DFT results

transition-state theory on ωB97M-V//PBE0-D3(BJ) predicts that the gas-phase reaction SiH3(NEt2) + HF → SiH2F(NEt2) + H2 (remark: not checked against measurements; the barrier from the reactants' complex may be much higher) has a log10 of the reaction frequency per molecule (s⁻¹) in 100 Pa of co-reactant at 200 °C of -8.4, a log10 of the reaction frequency per molecule (s⁻¹) in 100 Pa of co-reactant at 300 °C of -6.5 and a log10 of the reaction frequency per molecule (s⁻¹) in 100 Pa of co-reactant at 400 °C of -5.2.